Ba2CuO3 in Immm, +2.4% biaxial strain in the (001) plane | PBEsol+DMFT | largest lasting moment of a d shell in the paramagnet 0.045 μB | largest instantaneous moment of a d shell 0.670 μB | mass enhancement of the quasiparticles 1.150
tetragonal TiAuTl₂ in P4/mmm, No. 123 | PBEsol+DMFT | largest lasting moment of a d shell in the paramagnet 0.346 μB | largest instantaneous moment of a d shell 1.740 μB | mass enhancement of the quasiparticles 1.308
cubic LiNbIrAl in F4̄3m, No. 216 | PBEsol+DMFT | largest lasting moment of a d shell in the paramagnet 0.026 μB | largest instantaneous moment of a d shell 1.723 μB
FePtAgCu in I-4m2 | PBEsol+DMFT | largest lasting moment of a d shell in the paramagnet 2.748 μB | largest instantaneous moment of a d shell 2.881 μB
orthorhombic PdFe₈Pt in Cmmm, No. 65 | PBEsol+DMFT | largest lasting moment of a d shell in the paramagnet 2.252 μB | largest instantaneous moment of a d shell 2.603 μB
α-nickel molybdate, (100) biaxial strain, ε = +2.4% | PBEsol+DMFT | largest lasting moment of a d shell in the paramagnet 1.858 μB | largest instantaneous moment of a d shell 1.903 μB
CaCo2Sn2 in I4/mmm | PBEsol+DMFT | largest lasting moment of a d shell in the paramagnet 0.242 μB | largest instantaneous moment of a d shell 1.420 μB | mass enhancement of the quasiparticles 1.460
hexagonal Mg₄IrNiIn₂ in P6̄m2, No. 187 | PBEsol+DMFT | largest lasting moment of a d shell in the paramagnet 0.056 μB | largest instantaneous moment of a d shell 0.913 μB | mass enhancement of the quasiparticles 1.065
hexagonal TiPt₂CoGe₂ in P6̄m2, No. 187 | PBEsol+DMFT | largest lasting moment of a d shell in the paramagnet 0.451 μB | largest instantaneous moment of a d shell 1.654 μB | mass enhancement of the quasiparticles 1.387
hexagonal Ni₃AuSn₂ in P6/mmm, No. 191 | PBEsol+DMFT | largest lasting moment of a d shell in the paramagnet 0.103 μB | largest instantaneous moment of a d shell 0.973 μB | mass enhancement of the quasiparticles 1.417
paramelaconite (Cu₄O₃), (110) biaxial strain, ε = -0.8% | PBEsol+DMFT | largest lasting moment of a d shell in the paramagnet 0.839 μB | largest instantaneous moment of a d shell 0.944 μB
monoclinic RbCrSe₂ in C2/c, No. 15 | PBEsol+DMFT | largest lasting moment of a d shell in the paramagnet 2.915 μB | largest instantaneous moment of a d shell 3.264 μB
monoclinic RbKMoCl₄Br₂ in C2, No. 5, under uniaxial strain of +2.4% in the [001] direction, other dimensions fixed | PBEsol+DMFT | largest lasting moment of a d shell in the paramagnet 1.867 μB | largest instantaneous moment of a d shell 2.279 μB
tetragonal MnMoO₄ (manganese molybdate) in P4/nbm, No. 125 | PBEsol+DMFT (remark: not the ground state) | largest lasting moment of a d shell in the paramagnet 4.830 μB | largest instantaneous moment of a d shell 4.848 μB
trigonal HfNbTe₄ in P3̄m1, No. 164 | PBEsol+DMFT | largest lasting moment of a d shell in the paramagnet 0.295 μB | largest instantaneous moment of a d shell 1.795 μB | mass enhancement of the quasiparticles 1.155
hexagonal NiAl₃ (nickel trialuminide) in P6₃/mmc, No. 194 | PBEsol+DMFT | largest lasting moment of a d shell in the paramagnet 0.042 μB | largest instantaneous moment of a d shell 0.968 μB | mass enhancement of the quasiparticles 1.059